Computed values

At the HISS level, C on Si's site next to interstitial H in α-quartz SiO2 (P3221) (net spin 1 μB at charge 0 and 0 μB at charge -1, in a metastable form at charge 0) (remark: one charge is never the lowest (negative U)) shows a ΔQ in the one-dimensional configuration coordinate diagram (0/-1) of 2.49 amu^½ Å and a largest shift in atomic position between the relaxed 0 and -1 charge states of 0.55 Å. At the HSE06 level, Sr incorporated on the Zr sublattice (SrZr) in monoclinic ZrO2 (μ_tot(q = +1) = 1 μB, μ_tot(q = 0) = 0 μB) (remark: the same atoms are lower as another defect) shows a ΔQ in the one-dimensional configuration coordinate diagram (+1/0) of 3.30 amu^½ Å and a largest shift in atomic position between the relaxed +1 and 0 charge states of 0.31 Å.